DFT results

We ran DFT-PBEsol on hexagonal ScTiPd (space group #189) and found that its density of states within about 0.2 eV of the Fermi level is 0.923 states/eV per atom.

When CaRhAs (space group P213) (at 4 GPa) is calculated with DFT-PBEsol, the density of states within about 0.4 eV of the Fermi level is 0.339 states/eV per atom.

We ran PET-MAD-S 1.6 (machine-learned potential) on LaRu2GeSi (space group I4mm) (+2.25% biaxial strain in the (001) plane, other dimensions held) and found that its energy relative to the unstrained cell is 15.40 meV/atom and its mean in-plane stress, positive in tension is 5.797 GPa.

When trigonal ZrTi2Pt3Si3 (space group #156) ((0001) biaxial strain, ε∥ = +2%, ε⊥ = 0) is calculated with DFT-HSE06, the calculated smallest direct gap is 2.182 eV, the hole mass (harmonic mean over directions) is 0.593 m_e, the energy relative to the unstrained cell is 16.92 meV/atom and the mean in-plane stress, positive in tension is 7.700 GPa.